Computed values

Formula  Space group  Method  Remark  Result
DyZrSn  I4/mmm  r²SCAN  -  density 7.88 g/cm³; energy above competing phases 29 meV/atom; states at Fermi level 0.59 per eV per atom
Zn4TeSe3  R3m  MPB, on r2SCAN+rVV10 with the gap of HSE06  the shortest wavelength that was tried  shortest wavelength at which a waveguide's dispersion is anomalous 906 nm